Computed values

* Al₂Ga₃As₂Sb₃(010) surface (space group Cm, No. 8), 8.4-Å-thick slab: GGA-PBEsol E_vac − E_CBM 4.12 eV
* α-zirconium(112̄0) surface (space group P6₃/mmc, No. 194), 6.5-Å-thick slab: GGA-PBEsol electron work function 2.49 eV [experiment: Zr (P63/mmc): work function 3.9 eV (thermionic emission)]
* NbSTe (space group R3m): PBE+D3(BJ) volume 22.0 Å³/atom
* RbAuO2 (space group Cmcm), (100) surface, 4.7 Å film: SevenNet-l3i5+D3(BJ) (machine-learned potential) E_surf 0.28 J/m²
* tantalum niobium carbide TaNbC₂ (space group P3, No. 143), neutral Ta monovacancy (site 2 of 3), supercell size: 36 atoms: GGA-PBEsol mean density of states in a window of roughly ±0.4 eV centred on E_F 0.337 states/eV per atom
* fcc ruthenium metal(001) surface, 9.4-Å-thick slab: GGA-PBEsol nearest-neighbor distance averaged over all atoms 2.609 Å, geometric slab thickness excluding atomic radii 7.379 Å, minimum interatomic distance 2.595 Å
* SiAl₂ (space group P3̄m1, No. 164): PBE+D3 mean density of states in a window of roughly ±0.2 eV centred on E_F 0.392 states/eV per atom, mean Fermi speed 13.79 10⁵ m/s
* WMo4 (space group Fmmm): GGA-PBEsol mean density of states in a window of roughly ±0.2 eV centred on E_F 0.594 states/eV per atom
* AuIn2Sn2 (space group Fmm2): GGA-PBE (remark: doubtful) mean density of states in a window of roughly ±0.4 eV centred on E_F 0.467 states/eV per atom
* Si₆C₅Ge (space group Pmm2, No. 25), neutral C monovacancy (site 1 of 3), 48-atom supercell, referenced to the pure elements: MACE-MPA-0 (machine-learned potential) E_f 2.59 eV
* chalcopyrite magnesium silicon arsenide(110) surface (space group I4̄2d, No. 122), 4.2-Å-thick slab: SevenNet-l3i5+D3(BJ) (machine-learned potential) E_surf 0.76 J/m²
* titanium chromium nitride Ti₂CrN₃ (space group Immm, No. 71), (010) face, 6.3-Å-thick slab: PW91 mean density of states in a window of roughly ±0.2 eV centred on E_F 0.356 states/eV per atom, spin polarization near the Fermi level 10.27 %, largest single-site spin moment (m_max) 2.794 μB
* WMoIrCo4Cu (space group Pm): GGA-PBEsol computed band gap 0.00 eV
* corundum-type gallium(III) oxide(0001) surface, 6.7-Å-thick slab: PBEsol+D3 (remark: doubtful: it includes the strain energy of another functional's geometry) E_surf 1.65 J/m²
* diamond cubic silicon (space group Fd3̄m, No. 227), neutral O in an interstitial position, supercell size: 54 atoms: GGA-PBE largest displacement of a host atom 0.387 Å
* NbRu2Al (space group Fm-3m), neutral Nb vacancy, 32-atom cell, from the pure elements: r2SCAN meta-GGA E_f 5.13 eV